DFT results

Crystal, Case, Theory, Remark, Result
B in place of Si at the interface of IrSi(001) on Si(111), 1.3×10¹⁴ per cm², DFT-r2SCAN, another sort of site lies lower; the contact is strongly strained; an idealized interface; this method failed its lab check, "total energy with the impurity replacing Si in the interior of Si minus that with it at the main interface site 0.51 eV; substitutional dopant energy in the sixth silicon atomic layer from the interface, referenced to the primary interface site 0.46 eV; energy change on moving the impurity from the main interface site to a substitutional site in the third atomic layer of Si 0.32 eV; energy at the substitutional site in the second Si atomic layer relative to the main interface site 0.17 eV; site energy w.r.t. the main interface site (substitutional, 1st Si atomic layer) 0.00 eV; substitutional impurity energy on the iridium site in the second atomic plane of IrSi, referenced to the principal interface site 0.05 eV"
S in place of Ge or Si at the interface of C49-TiSi2(010) on Si0.5Ge0.5(001), 1.62×10¹⁴ per cm², DFT-r2SCAN, a nearly equal site gives another shift; a lone dopant may differ; an idealized interface; this method failed its lab check, relative energy of a dopant substituting for Si in bulk C49-TiSi₂ (main interface site = 0) 2.52 eV